Calculated properties

Within GGA-PBE, MoCo [R-3m] (remark: not the ground state) is found to have an atomic volume of 13 Å³/atom.